DFT results

We ran r2SCAN on MgZrCu₄ (F4̄3m) (remark: without LO-TO splitting) and found that its highest Γ-point phonon frequency is 305 cm^-1. We ran HISS on Tl4AsBi3 (P-43m) (remark: without LO-TO splitting) and found that its highest Γ-point phonon frequency is 166 cm^-1.